formula	symmetry	functional	magnetic moment [μB/atom]
ScGa3Al2	P-3m1	r2SCAN meta-GGA	0.00